| formula | space group | system | functional | OOH adsorption energy (RPA) [eV] |
|---|---|---|---|---|
| Au<sub>7</sub>Sb(111) surface | Fm-3m | sites: 1 | RPA, on RPBE's structures | 4.03 |
| Cu3SbSe4 | I-42m | (112) surface, sites: 2 | RPA, on RPBE's structures | 3.77 |
| kotulskite (PdTe) | P6<sub>3</sub>/mmc | (10-10) face, sites: 1 | RPA, on RPBE's structures | 4.42 |